{"formula": "Sr₂InF₇", "sg": "P2₁/c", "xc": "r2SCAN", "remark": "without LO-TO splitting", "maximum zone-center phonon frequency (no LO-TO splitting) [cm-1]": 473}
{"formula": "rhombohedral YOF", "sg": "R3̄m", "case": "hole carriers", "xc": "HSE06+SOC", "maximum S²σ/τ at room temperature [×10¹⁰ W/(m K² s)]": 18, "maximum S²σ/τ at 600 K [×10¹⁰ W/(m K² s)]": 32, "maximum S²σ/τ at 900 K [×10¹⁰ W/(m K² s)]": 36}
{"formula": "Li₈N₂Te", "sg": "I4₁md", "xc": "r2SCAN", "largest longitudinal piezoelectric stress constant [C/m²]": 0.38, "longitudinal piezoelectric d constant maximised over direction [pC/N]": 4.8, "highest shear-mode piezoelectric charge coefficient [pC/N]": 11.5, "magnitude of d_h [pC/N]": 1.9, "effective g_33 along the optimum direction [mV m/N]": 35.0, "largest squared thickness coupling factor [%]": 1.1}
{"formula": "Cu₂MoO₄", "sg": "Fd3̄m", "case": "hole carriers", "xc": "r2SCAN+SOC", "remark": "The undoped crystal's own electrons and holes change the coefficient by 10 μV/K or more up to 10¹⁸ per cm³ at 600 K and up to 10²⁰ at 900 K, and the second set's often at heavier doping and lower temperature too. Those values, of which some even have their sign reversed, hang on the gap, and on giving electrons and holes the same relaxation time. r2SCAN usually makes a gap too narrow. HSE06 gives these bands a gap of 1.94 eV", "maximum S²σ/τ at room temperature [×10¹⁰ W/(m K² s)]": 21, "maximum S²σ/τ at 600 K [×10¹⁰ W/(m K² s)]": 27, "maximum S²σ/τ at 900 K [×10¹⁰ W/(m K² s)]": 25}
{"formula": "Y4AgBiS8", "sg": "R3m", "xc": "r2SCAN+rVV10", "one-dimensional rms displacement of Ag atoms at 0 K [Å]": 0.052, "one-dimensional rms displacement of Y atoms at 0 K [Å]": 0.043, "one-dimensional rms displacement of Bi atoms at 0 K [Å]": 0.037, "one-dimensional rms displacement of S atoms at 0 K [Å]": 0.054}
{"formula": "MgCd2O3", "sg": "P-3m1", "xc": "r2SCAN+SOC", "remark": "The undoped crystal's own electrons and holes change the coefficient by 10 μV/K or more up to 10¹⁸ per cm³ at 900 K, and the second set's often at heavier doping and lower temperature too. Those values hang on the gap, and on giving electrons and holes the same relaxation time. r2SCAN usually makes a gap too narrow. HSE06 gives these bands a gap of 2.08 eV", "intrinsic σ/τ at 900 K [×10¹⁸ per Ω m s]": 0.010}
{"formula": "DySe₂", "sg": "P4/nmm", "xc": "r2SCAN", "shortest Se–Se bond length [Å]": 2.87, "minimum dysprosium–selenium bond distance d_min [Å]": 2.96}
{"formula": "Sr₅Ca₃Si₄", "sg": "Pm", "case": "CB electrons", "xc": "HSE06+SOC", "absolute Seebeck coefficient S(T = 900 K) at doping level N = 1e+18 cm⁻³ [μV/K]": -443, "absolute Seebeck coefficient S(T = 900 K) at doping level N = 1e+19 cm⁻³ [μV/K]": -329, "absolute Seebeck coefficient S(T = 900 K) at doping level N = 1e+20 cm⁻³ [μV/K]": -169, "absolute Seebeck coefficient S(T = 900 K) at doping level N = 1e+21 cm⁻³ [μV/K]": -92}
{"formula": "EuCuTeO₆", "sg": "P3̄1c", "xc": "r2SCAN", "F_vib(50 K) [meV/atom]": 68, "F_vib(100 K) [meV/atom]": 66, "F_vib(200 K) [meV/atom]": 57, "F_vib(298 K) [meV/atom]": 41, "F_vib(600 K) [meV/atom]": -44, "F_vib(1000 K) [meV/atom]": -212}
{"formula": "La₂AgGaS₅", "sg": "Cmc2₁", "xc": "r2SCAN+SOC", "remark": "The undoped crystal's own electrons and holes change the coefficient by 10 μV/K or more up to 10¹⁸ per cm³ at 900 K, and the second set's often at heavier doping and lower temperature too. Those values hang on the gap, and on giving electrons and holes the same relaxation time. r2SCAN usually makes a gap too narrow. HSE06 gives these bands a gap of 2.11 eV", "intrinsic carrier concentration at 900 K [per cm³]": 4.7e+16}
{"formula": "Sr₄Zr₃TiO₁₂", "sg": "P1̄", "xc": "r2SCAN", "F_vib(50 K) [meV/atom]": 56, "F_vib(100 K) [meV/atom]": 54, "F_vib(200 K) [meV/atom]": 42, "F_vib(298 K) [meV/atom]": 22, "F_vib(600 K) [meV/atom]": -77, "F_vib(1000 K) [meV/atom]": -265}
{"formula": "CsLiF₂", "sg": "C2/c", "xc": "r2SCAN", "average Cs vibrational frequency ω_av [cm-1]": 66, "average Li vibrational frequency ω_av [cm-1]": 461, "average F vibrational frequency ω_av [cm-1]": 210}